Simulation summary

[DFT-r2SCAN] AlB2-type hafnium diboride [P6/mmm, No. 191], +3% uniaxial strain along [0001], other dimensions held: lowest optical phonon at the zone centre (negative if imaginary) = 420.2 cm⁻¹
[MACE-MPA-0+D3(BJ) (machine-learned potential)] Na2MgSn [P63/mmc, No. 194], +2% uniaxial strain along [0001]: lowest optical phonon at the zone centre (negative if imaginary) = 52.07 cm⁻¹
[DFT-r2SCAN] ordered Sc0.75Al0.25N [Cmmm, No. 65], +2% uniaxial strain along [001], other dimensions held: lowest optical phonon at the zone centre (negative if imaginary) = 162.4 cm⁻¹
[DFT-PBEsol] cubic perovskite CsHgF3 [Pm-3m, No. 221]: lowest optical phonon at the zone centre (negative if imaginary) = 57.65 cm⁻¹, mean electronic relative permittivity = 3.311